With PET-MAD-S 1.6 (machine-learned potential), we obtain for F3 Na1 (space group R-3m) a volume of 12 Å^3/atom.